DFT results

Compound, Symmetry, Method, Remark, Elastic modulus C12 [GPa], Elastic modulus C44 [GPa], Maximum spin magnetic moment on a single atom [μ_B], ν_H, Longitudinal sound velocity v_l (polycrystalline) [km/s], Shear sound speed (polycrystalline) [km/s], measured
fcc Fe, Fm-3m, GGA-PBE, not the ground state, 151.8, 187.8, 1.032, 0.228, 6.822, 4.048, "C12 = 122 GPa (γ (fcc), single crystal, 1428 K, adiabatic, approximate), C44 = 77 GPa (γ (fcc), single crystal, 1428 K, adiabatic, approximate), ordered moment = 0.7 μB (fcc, for Fe, metastable fcc phase); Fe (Im-3m): Poisson's ratio = 0.279 (polycrystal), longitudinal speed of sound = 5.85 km/s (plate (bulk) velocity), transverse speed of sound = 3.23 km/s (polycrystal, 293 K)"